Computed values

crystal; symmetry; system; functional; surface energy [J/m²]
TiGeO4(100) surface; C2/m; 9.3 Å film; MACE-MPA-0 (machine-learned potential); 1.02
Mg2ZnTe3(010) surface; Cc; 6.7 Å film; PET-MAD-S 1.6 (machine-learned potential); 0.38